At the ωB97M-V//r²SCAN+rVV10 level, MoOF4 adsorbed on a full inhibitor layer of (dimethylamino)trimethylsilane (bound by SiMe3(NMe2) + H* → SiC3H9* + C2H7N; 2.8 per nm²) on amorphous SiO2 with 4.1 OH per nm² (1.45 nm² cell) (remark: not checked against measurements; one patch of a glass that a learned potential made; the slab has a lower form) shows an adsorption energy for molecular (undissociated) adsorption, negative if favorable of -0.49 eV.